Crystal & Symmetry & Method & Electron effective mass [electron masses] \\
\hline
BaSbAsO6 & No. 149 & TM & 0.42 \\